zinc-blende gallium arsenide (No. 216), As-site C (CAs) / DFT-HSE06 / C–Ga nearest-neighbour bond length for charge -1: 2.06 angstrom / Δr(C) from the lattice site, q = -1: 0.02 angstrom
zinc-blende gallium antimonide, interstitial C atom (C_i) / DFT-HSE06 / C–Ga nearest-neighbour bond length for charge +1: 1.91 angstrom / C–Ga nearest-neighbour bond length for charge 0: 1.95 angstrom / C–Ga nearest-neighbour bond length for charge -1: 1.97 angstrom
alpha-gallium nitride, N-site C (CN) / DD-RSH-CAM / C–Ga nearest-neighbour bond length for charge +1: 2.00 angstrom / Δr(C) from the lattice site, q = +1: 0.07 angstrom / C–Ga nearest-neighbour bond length for charge 0: 1.97 angstrom / Δr(C) from the lattice site, q = 0: 0.06 angstrom / C–Ga nearest-neighbour bond length for charge -1: 1.93 angstrom / Δr(C) from the lattice site, q = -1: 0.00 angstrom